First-principles data

Q: What does transition-state theory on RPBE with r2SCAN+rVV10's prefactor give for a lone W adatom on stepped Re(0001) at the B step (triangular microfacet) (remark: the same calculation in r2SCAN+rVV10 missed its lab check on barriers)?
A: The terrace hopping rate per path at 25 °C is 880000 s⁻¹, the terrace hopping rate per path at 100 °C is 1.7e+07 s⁻¹, the terrace hopping rate per path at 250 °C is 4.9e+08 s⁻¹ and the terrace hopping rate per path at 400 °C is 3.2e+09 s⁻¹.

Task: estimate the LAK on r2SCAN geometries result for cadmium-doped GaAlAs2 (P-4m2) containing 3.4×10²⁰ cm⁻³ of substitutional Cd_Ga (3.12% of that sublattice) (ordered alloy, periodic array of neutral dopants, at the undoped r2SCAN lattice, no spin-orbit coupling) (remark: not checked against measurements).
Answer: calculated undoped host band gap 1.812 eV

Task: estimate the r2SCAN molecular dynamics result for a recoil event initiated on the tellurium sublattice of Sb2Te3 (tetradymite structure, bonded to 6 Sb, 140-atom cell at 0 K, at r2SCAN+rVV10's lattice, kicked about 3° off [11-20], 45° from pointing at a bonded neighbour, on a line that passes 0.2 Å from the Te atom 4.3 Å ahead, one trajectory after a recoil of 22.6 eV).
Answer: elapsed time t at peak PE 252.1 fs, displacement of the primary knock-on atom from its lattice site at maximum potential energy 3.08 angstrom, minimum Sb–Sb pair separation r_min attained in the simulation box 2.91 angstrom, minimum Sb–Te distance reached in the cell 2.36 angstrom and minimum Te–Te pair separation r_min attained in the simulation box 2.04 angstrom

Q: What does r2SCAN on HSE06 geometries give for Ir on Al's site in wurtzite AlN (space group P63mc) (charge -2, spin 1, about C3v symmetry, nucleus: Al with 4 N at 1.82 to 1.91 Å, 3.48 Å from the atom with the most spin, mean of 3 alike) (remark: the isotropic part lacks core polarization)?
A: The ²⁷Al isotropic hyperfine coupling constant is -2.79 MHz and the axial part b of the aluminum-27 hyperfine interaction (A∥ = A_iso + 2b) is 0.29 MHz.

Q: What does r2SCAN on r2SCAN+rVV10 geometries give for a surface Ga atom (bonded to 3 As, and to O of the adsorbate; 0.6 Å below the adsorbate-free surface's top heavy atom) beside intact adsorbed H2O on bare, unpassivated (110) In0.5Ga0.5As (coverage 0.69 per nm²) (remark: the alloy is an ordered stand-in)?
A: The ground-state q_Bader(Ga) is 0.83 e and the Bader charge of Ga with the core hole (hole charge included) is 0.78 e.

Q: What does r2SCAN molecular dynamics give for one impact of a neutral 25 eV F atom on adsorbate-free monoclinic HfO2(-111) (incident along the normal, aimed at a point 0.1 Å from the highest Hf atom, on a line that passes 1.69 Å from O at the top and 0.10 Å from Hf 0.9 Å below the top, slab at 0 K, at the moment of the greatest force on the projectile) (remark: the pseudopotentials make the closest collision's repulsion too high; one trajectory, not a mean)?
A: The projectile distance to the closest hafnium atom is 1.23 angstrom and the height of the topmost host atom minus that of the projectile is -0.31 angstrom.

Task: estimate the LDA on r2SCAN+rVV10 geometries result for a shorted capacitor of wurtzite AlN (0001) between Ru(0001) electrodes (8 cation planes thick, hcp Ru strained to fit the film, abrupt single-domain model, with 1/3 N added for each outermost cation at its top interface, polarized away from the top interface) (remark: the same calculation in HSE06 missed its lab check).
Answer: φBn at the interface where P points from the electrode into the film 2.14 eV, electron barrier height for polarization directed toward the interface 2.80 eV, Φp (P pointing away from the interface) 2.20 eV and Schottky barrier for holes ΦBp (P toward the contact) 1.55 eV

Q: What does TASK give for the oxygen vacancy (V_O) with adjacent lanthanum-for-hafnium substitution (2 La for 2 Hf) near the interface of amorphous SiO2 with amorphous HfO2 (2.7 Å into the amorphous HfO2 from interface 1) (remark: one site in one model; shallow levels aren't counted; includes a wider rearrangement of the stack)?
A: The equilibrium trap charge state with EF at Ev of a-HfO2 is 2 e and the stable defect charge for the Fermi level at the bottom of the conduction band of amorphous HfO2 is -2 e.

Q: What does r2SCAN meta-GGA give for an O atom (neighbours Ga at 1.89 Å (which has 5 O), In at 2.06 Å (5 O), In at 2.20 Å (5 O); 2.24 Å from the defect) at an O vacancy holding one H (charge -1; as H on metal; the missing O was bonded to 2 In and 1 Ga; nearest metals Ga at 1.9 Å, In at 2.3 Å, In at 2.3 Å, In at 3.3 Å and In at 3.5 Å) in amorphous In-Ga-Zn oxide (In:Ga:Zn = 3:2:1) (remark: not checked against measurements; a learned potential made the glass; it may ionize in a larger cell; metals trap two of the electrons, and in HSE06 such forms are almost never as stable as charge +1; without the cell's charged background, about 0.2 eV higher per unit of positive charge; with the core hole its sign may differ)?
A: The initial-state chemical shift of the O 1s binding energy from its mean in the defect-free film is -0.22 eV and the initial-state O 1s core-level binding energy shift relative to the same atom in the defect-free structure is -0.85 eV.

Q: What does r2SCAN+rVV10 give for the reaction Zr(NMe2)3* + F* + Ga(NMe2)3(g) → Zr(NMe2)4* + GaF(NMe2)2(g) at the added Zr atom (originally bonded to 6 F) on β-ZrF4(100) with one added ZrF4 unit (1.54 nm² cell) (remark: not checked against measurements; a state may be metastable)?
A: The reaction energy of the ligand's uptake is 0.98 eV.

Task: estimate the r2SCAN+rVV10 result for tetragonal (P42/nmc) Hf0.5Zr0.5O2 with Ca on 6.25% of the cation sites and compensating vacancies on 3.12% of the O sites (clamped to the polar phase's (111) plane at -2% biaxial strain, in its own lowest orientation, one quasi-random Hf15Zr15Ca2O62 cell) (remark: this method missed its lab check; the tetragonal cell is distorted, and is tetragonal only on average).
Answer: energy referenced to the polar Pca21 film -41.7 meV per formula unit

Q: What does PBEsol on r2SCAN geometries give for gold interstitial in amorphous Ta4N5 (relaxed from the largest voids, mean over sites) (remark: the same calculation in r2SCAN missed its lab check; a learned potential made the glass; an estimate, as the glass settled further at some sites; single hops understate the barrier to diffusion)?
A: The solution energy at the easiest hop's saddle against bulk Au is 2.97 eV.